First-principles data

orthorhombic AgPSe [Pnma, orthorhombic] by DFT (r2SCAN) => bulk over shear modulus 3.98, longitudinal sound speed 3.66 km/s, transverse sound speed 1.59 km/s, mean sound speed 1.80 km/s, Debye temperature 188 K, minimum lattice thermal conductivity 0.47 W/(m K)
monoclinic U$_2$NpZrN$_4$ (uranium neptunium zirconium nitride) [P2/m, monoclinic] by DFT (r2SCAN) => electrons per atom (filled shells, U 6d) 2.0, band centre from the Fermi level (filled shells, U 6d) -3.32 eV, electrons per atom (filled shells, U 5f) 2.8, band centre from the Fermi level (filled shells, U 5f) -1.00 eV, electrons per atom (filled shells, Np 6d) 1.9, band centre from the Fermi level (filled shells, Np 6d) -3.25 eV
tetragonal BiScNbO$_6$ (bismuth scandium niobium oxide) [P4$_2$nm, tetragonal] by DFT (r2SCAN) => interband ε2 (0.5 eV) 11, interband ε2 (0.75 eV) 3.0, interband ε2 (1 eV) 0.18, interband ε2 (1.25 eV) 0.07, interband ε2 (1.5 eV) 0.37, interband ε2 (2 eV) 3.3
tetragonal Ni$_4$IrPd$_3$ intermetallic [I4/mmm, tetragonal] by DFT (r2SCAN) => mean Bader charge (Ni) 0.30 e, mean Bader charge (Ir) -0.40 e, mean Bader charge (Pd) -0.26 e
tetragonal GaNaPo$_2$ [I4/mcm, tetragonal] by r²SCAN+rVV10 => absorption of a small sphere in water (400 to 700 nm) 11 μm²/μm³, absorption of a small sphere in water (700 to 1350 nm) 1.1 μm²/μm³
monoclinic Cu$_3$AgZn$_2$ intermetallic [C2/m, monoclinic] by DFT (r2SCAN) => mean Bader charge (Cu) -0.06 e, mean Bader charge (Ag) -0.30 e, mean Bader charge (Zn) 0.24 e
La2Ag2SnSi [P3m1] by hybrid DFT (HSE06) => calculated band gap with spin-orbit coupling 0.00 eV
trigonal SrHgPaBr$_6$ (strontium mercury protactinium bromide) [P$\bar{3}$1c, trigonal] by r²SCAN+rVV10 => mean Bader basin volume (Sr) 20.0 Å³, mean Bader basin volume (Hg) 44.0 Å³, mean Bader basin volume (Pa) 21.0 Å³, mean Bader basin volume (Br) 43.2 Å³
monoclinic LaPu$_4$S$_5$ (lanthanum plutonium sulfide) [C2/m, monoclinic] by DFT (r2SCAN) => nearest neighbours (Pu–S) 2.81 Å, nearest neighbours (La–S) 2.91 Å
hexagonal Ta$_4$CuGaC$_2$ (tantalum copper gallium carbide) [P$\bar{6}$m2, hexagonal] by DFT (r2SCAN) => electrons per atom (filled shells, Ga 4p) 2.2, band centre from the Fermi level (filled shells, Ga 4p) -3.65 eV, electrons per atom (filled shells, C 2p) 3.3, band centre from the Fermi level (filled shells, C 2p) -5.34 eV
orthorhombic Ca$_2$Se$_4$Si [Ama2, orthorhombic] by hybrid DFT (HSE06) => calculated band gap 3.23 eV
tetragonal CaPt$_2$As$_2$ (calcium platinum arsenide) [P4/nmm, tetragonal] by DFT (r2SCAN) => volume 19.3 Å³ per atom
VRh4Ga3 [P4/mmm] by DFT (r2SCAN) => mean Bader basin volume (V) 9.7 Å³, mean Bader basin volume (Rh) 16.6 Å³, mean Bader basin volume (Ga) 11.0 Å³
pyrochlore ruthenate Eu$_2$O$_7$Ru$_2$ by DFT (r2SCAN) => volume 12.4 Å³ per atom
RbNiPuS3 [Cmcm] by DFT (r2SCAN) => band centre from the valence band top (filled shells, Pu 5f) -1.37 eV, electrons per atom (filled shells, S 3p) 4.6, band centre from the valence band top (filled shells, S 3p) -3.22 eV
rhombohedral Br$_2$I$_4$Pb$_3$ [R$\bar{3}$m, rhombohedral] by r²SCAN+rVV10 => band centre from the valence band top (filled shells, Br 4p) -2.12 eV